Q: What does r²SCAN+rVV10 give for the reaction SiCl2(g) + Cl* → SiCl3* (insertion in a surface bond) at a surface Si atom on Cl-terminated Si(001)-(2×1) under −3.0% in-plane strain (surface cell area 2.22 nm²) (remark: not checked against measurements)?
A: The activation barrier (from the adsorbed state) is 0.40 eV, the transition-state energy (relative to the separated reactants) is 0.11 eV, the reverse barrier is 1.54 eV and the overall barrier (largest rise from any state to a later one) is 0.40 eV.

Task: estimate the r²SCAN+rVV10 result for HfO$_2$:Si (polar orthorhombic, Pca2_1) with Si on 3.12% of cation sites and 3.12% of O sites vacant, the vacancies uncompensated (cell and ions relaxed to zero stress, single Hf$_{31}$SiO$_{62}$ SQS cell).
Answer: effective coordination number of Si 5.4, mean bond length of Si 1.810 Å, effective coordination number of Hf 6.5, mean bond length of Hf 2.126 Å, effective coordination number of O 3.3 and mean bond length of O 2.106 Å

Q: What does r2SCAN give for an In atom (with a share of the trapped electrons; neighbours O at 2.13, 2.13 and 2.22 Å; nearest metal Zn at 2.64 Å; 1.95 Å from the defect) at an O vacancy holding one H (charge -1; as H on metal; the missing O was bonded to 1 In, 1 Ga and 1 Zn; nearest metals In at 2.0 Å, Zn at 2.0 Å, Ga at 2.0 Å, Ga at 3.0 Å and Zn at 3.7 Å) in low-density amorphous InGaZnO$_4$ (4.75 g/cm³) (remark: not checked against measurements; a learned potential made the glass; it may ionize in a larger cell; metals trap two of the electrons, and in HSE06 such forms are almost never as stable as charge +1; without the cell's charged background, about 0.2 eV higher per unit of positive charge; with the core hole its sign may differ)?
A: The initial-state In 1s binding-energy shift (relative to its element's mean in the defect-free film) is -0.38 eV and the initial-state In 1s binding-energy shift (relative to the same atom without the defect) is -0.48 eV.

Q: What does transition-state theory on r²SCAN+rVV10 give for the reaction APTES → Si(OEt)2(C3H8N)* + OEt* (APTES = (3-aminopropyl)triethoxysilane) on clean TiN(100) surface (A = 1.16 nm², P = 10 Pa) (remark: this method missed its lab check on sticking probabilities; crowded by its periodic images; the product is barely a minimum)?
A: The log10 of the reverse rate constant in s⁻¹ (250 °C) is 12.0.

Task: estimate the transition-state theory on rev-vdW-DF2//r²SCAN+rVV10 result for the reaction Hf(MeCp)2Me(OMe) → Hf(MeCp)2(OMe)* + Me* (Hf(MeCp)2Me(OMe) = methoxo(methyl)bis(methylcyclopentadienyl)hafnium) at a full inhibitor layer of aniline (bound by aniline → C6H6N* + ½ H2; 5.4 per nm²), less one molecule per cell, on clean (111) facet of Cu (A = 1.48 nm², P = 10 Pa) (remark: not checked against measurements; a lower path may exist; a surface atom is drawn up, over an unknown barrier; from a constrained structure, not a true saddle; the product can fall back, so it assumes a further step that takes 1 s; with estimated vibrations).
Answer: log10 of the net rate per site in s⁻¹, ignoring competing reactions (150 °C) -32.5, log10 of the net rate per site in s⁻¹, ignoring competing reactions (250 °C) -29.2 and log10 of the net rate per site in s⁻¹, ignoring competing reactions (350 °C) -27.0

Task: estimate the rev-vdW-DF2 result for an ordered monolayer of the thiol C18H38S (R-SH → RS* + ½ H2, R = octadecyl) on bare Mo(110) (4.77 molecules per nm², 1 per cell) (remark: this kind of calculation missed its lab check; such tilts were far too large).
Answer: tilt of the tails from the surface normal 34 degrees

Task: estimate the r²SCAN+rVV10 result for one Xe atom in low-density amorphous form of SiO$_2$ (at one cell's limiting aperture, a ring window of 10 Si and 10 O atoms, centered 2.04 Å from the closest atom of the undeformed glass, nearest contact Xe–O 2.93 Å) (remark: not checked against measurements; the glass is a bond-switching model).
Answer: barrier to permeation (highest point of the easiest path through the glass, relative to the free gas) 1.60 eV, barrier to diffusion (highest point of the easiest path through the glass, relative to the lowest site) 1.92 eV and zero-point correction to the barrier to permeation 0.01 eV

Task: estimate the r²SCAN-D4//ωB97X-D3(BJ) result for gaseous RuMe2⁻ (quartet, anion of: dimethylruthenium) (remark: a ground state's spin is unsure).
Answer: electronic energy of the doublet relative to the quartet -0.07 eV

Q: What does rev-vdW-DF2 give for a supported Rh_2 cluster on a single layer of MoS$_2$ (minimum-energy configuration found, non-reacted with the surface) (remark: the same calculation in r2SCAN+rVV10 missed its lab check)?
A: The binding energy per atom against isolated adatoms (positive if bound) is 0.35 eV, the energy to detach one atom as an isolated adatom is 0.71 eV, the energy per atom relative to the bulk metal is 2.48 eV and the binding energy per atom against free atoms (positive if bound) is 3.63 eV.

Task: estimate the rev-vdW-DF2 result for the reaction NbCp(CO)2* → NbCp(CO)* + CO* on Si-terminated NbSi2(10-12) (remark: this method missed its lab check; the surface itself rearranges).
Answer: activation barrier from the adsorbed reactant 0.34 eV

Task: estimate the r²SCAN+rVV10 result for scandium-doped wurtzite GaN (8.33% of cation sites) ((0001) film, equibiaxial strain +3%, one SQS realization (Ga$_{44}$Sc$_4$N$_{48}$), single polarization domain) (remark: this method missed its lab check).
Answer: piezoelectric constant d33,f of a clamped film (along its normal) 5.19 pm/V

Task: estimate the r²SCAN ΔSCF result for a Ga atom (neighbours O at 1.80, 1.83, 1.86 and 1.89 Å; nearest metal Ga at 3.13 Å; 2.51 Å from the defect) at interstitial H (charge +1; as a hydroxyl; nearest metals Ga at 2.5 Å, In at 2.7 Å, In at 3.0 Å, In at 3.3 Å and Zn at 3.5 Å) in amorphous In-Ga-Zn-O (In:Ga:Zn = 2:1:1) (remark: not checked against measurements; a learned potential made the glass; without the cell's charged background, about 0.2 eV higher per unit of positive charge).
Answer: core-level Ga 2p binding-energy shift (relative to its element's mean in the defect-free film) 0.51 eV